Simulation summary

With GGA-PBEsol, we obtain for RbLaSTe [R3m] a Debye characteristic temperature from elastic data of 203.6 K.

With r²SCAN, we obtain for Ag4Ge2S2Te3Se [P1] a Debye characteristic temperature from elastic data of 169.7 K.

With GGA-PBEsol, we obtain for scheelite-type AsO4Y a Debye characteristic temperature from elastic data of 538.6 K.

Calculations on Ni3W [I4/mmm, tetragonal] with HSE yield a Debye characteristic temperature from elastic data of 421.1 K.

Calculations on CdZn2STe2 [C222] with GGA-PBEsol yield a Debye characteristic temperature from elastic data of 230.6 K.

With HISS, we obtain for Sn2CSi5 [P-42m] a Debye characteristic temperature from elastic data of 486.0 K.

Calculations on AuLaS3 [P2_1/m, monoclinic] with SevenNet-l3i5+D3(BJ) (machine-learned potential) yield a Debye characteristic temperature from elastic data of 179.8 K.

With GGA-PBEsol, we obtain for InSbS4 [C2/m] a Debye characteristic temperature from elastic data of 230.4 K.

With HSE, we obtain for MoP2 [C2/m] a Debye characteristic temperature from elastic data of 642.8 K.

Calculations on AlCuMg2Se4 [I-42m, tetragonal] with SOGGA yield a Debye characteristic temperature from elastic data of 251.8 K.

Calculations on Cd4SnSiO8 [P2/m] with GGA-PBEsol yield a Debye characteristic temperature from elastic data of 384.3 K.

With MACE-MPA-0 (machine-learned potential), we obtain for Ba2La4O9Sr [R3, rhombohedral] a Debye characteristic temperature from elastic data of 281.1 K.

With BEEF-vdW, we obtain for K2AlInTe4 [I-42m] a Debye characteristic temperature from elastic data of 160.9 K.

With r²SCAN+rVV10, we obtain for Ag2CuZn [P4mm] a Debye characteristic temperature from elastic data of 255.2 K.

Calculations on CuGaInNaTe4 [I-4, tetragonal] with GGA-PBEsol yield a Debye characteristic temperature from elastic data of 152.2 K.

With PET-MAD-S 1.6 (machine-learned potential), we obtain for La2Ti4Pd3Rh [Amm2] (remark: doubtful: it relaxed to a cell whose proportions differ from the given one's by over 8%) a Debye characteristic temperature from elastic data of 196.1 K.